crystal & space group & functional & result \\
\hline
monoclinic FrAu$_3$S$_2$ & C2/m, monoclinic & r2SCAN meta-GGA & V/N 30.9 A^3/atom \\
monoclinic HfSnPt$_2$Se$_8$ & P2/m, monoclinic & optB88-vdW & calculated min. direct gap 0.605 eV \\